DFT results

Q: What does HSEsol give for MgZnSSe in R3m, No. 160 (-1.5% (10-10) biaxial strain)?
A: The calculated electronic band gap is 2.59 eV.

Task: estimate the hybrid DFT (HSE06) result for TiPtGe in P63mc, No. 186.
Answer: calculated electronic band gap 0.00 eV